Computed values

Crystal & Space group & System & Functional & Remark & Result \\
\hline
vanadium nitride (VN) & P$\bar{6}$m2, #187 & H interstitial, ground-state configuration, H adjacent to 3 V and 6 N, H$_2$ gas as the H reservoir & RPBE on rescaled r²SCAN geometries & not checked against measurements & energy of solution ΔE$_{sol}$ (ZPE not included) 1.07 eV; zero-point-corrected dissolution energy (zero-point term from r²SCAN) 1.24 eV \\
MoSi2 & I4/mmm & Pt on Mo's site, rich limits set by the pure elements or spontaneous vacancies, ignoring other compounds & PBEsol on r²SCAN geometries & not checked against measurements; may not be converged with the cell's size & dissolution energy of Pt from bulk Pt (Mo-rich) 1.98 eV; dissolution energy of Pt from bulk Pt (Si-rich) 0.17 eV \\